Simulation summary

crystal; case; functional; remark; result
Mo–O bond cleavage in MoO2(OH)-OMoO2OH (a cluster model of MoO3) by NH3 in aqueous solution; 3 additional explicit H₂O, etchant at 1 mol L⁻¹, path starting with binding of the new group at the metal center; r2SCAN-D4/SMD//B3LYP-D4; "this method missed its lab check; includes the metal's uptake of water; the metal may hold too few waters; forms with a further bridge, which can be much lower, were left out"; "Gibbs energy of the reactant complex relative to the separated reactants (25 °C) -73.3 kJ/mol; Gibbs energy of the first transition state relative to the separated reactants (Mo-N forms and H transfer, 25 °C) 2.1 kJ/mol; Gibbs energy of the intermediate relative to the separated reactants (with the bond whole and a new group other than water on the metal, 25 °C) -31.8 kJ/mol; Gibbs energy of the product complex relative to the separated reactants (25 °C) -6.7 kJ/mol"
incorporated water (one molecule, as H2O or two hydroxyls) in InGaZnO4 glass cooled at 270 K ps⁻¹; at a site beside a void where it rests at charge 0 as two hydroxyls, with O bonded to Ga at 1.97 Å, In at 2.31 Å, In at 2.33 Å, and O bonded to Ga at 1.94 Å, In at 2.22 Å, Fermi level at the conduction band minimum, against water vapour; DFT-HSE06; "a learned potential made the glass; not checked against measurements, and a related check on crystals missed; without dispersion; one site in one model"; formation energy (charge 0) -1.00 eV
F⁻ formation from gaseous GaHFCl by electron-induced ion-pair dissociation, leaving GaHCl⁺; -; CCSD(T)//ωB97X-D3(BJ); not checked against measurements; thermochemical threshold energy at 0 K 9.71 eV
rutile stannic oxide; point defect Li_Sn; r2SCAN with HSE06 band edges; "the host's gap may be too narrow; the carriers probably lie mostly on the host's atoms"; "transition level above valence band (-1/-2) 1.53 eV; transition level below conduction band (-1/-2) 1.32 eV"
gas-phase dissociative electron attachment e⁻ + AlCl2(NMe3) → AlCl(NMe3) + Cl⁻; -; B2GP-PLYP-D3(BJ)//ωB97X-D3(BJ); not checked against measurements; thermochemical threshold energy at 0 K 0.28 eV
chlorine as an impurity at the asymmetrical 52.2° (3 -4 0)//(2 -11 10) boundary (Σ = 75) in b.c.c. molybdenum; lowest-energy solute arrangement identified, 2.69 per nm²; LAK + Landauer transport; "the same calculation in r2SCAN missed its lab check on pure metals' clean boundaries; the solute changed the boundary's structure"; "specific resistance added to the clean boundary's 0.228 fΩ m²; specific resistance 1.23 fΩ m²; mean electron reflection probability (incident from the (3 -4 0) grain) 58.6 %; mean electron reflection probability (incident from the (2 -11 10) grain) 57.9 %; Landauer conductance per area 0.4747 ×10¹⁵ S/m²"
Rh atom dissolved interstitially in amorphous Ta36Si14N50; geometry-optimized from the largest cavities, site average; PBEsol on r2SCAN geometries; "the same calculation in r2SCAN missed its lab check; a learned potential made the glass; the glass settled further at some sites; single hops understate the barrier to diffusion"; "barrier of the easiest single hop 1.30 eV; solution energy at the easiest hop's saddle (against bulk Rh) 1.01 eV"
clean copper (111) surface; full inhibitor layer of aniline (bound by aniline → C6H6N* + ½ H2), 1.48 nm² periodic slab, molecular surface concentration 5.4 nm⁻²; r2SCAN+rVV10; "this method missed its lab check on layers' densities and losses; the full layer is unfavourable at 200 °C and 100 Pa"; "mean reaction energy per molecule -0.32 eV; reaction energy of putting back the most weakly held molecule -0.03 eV"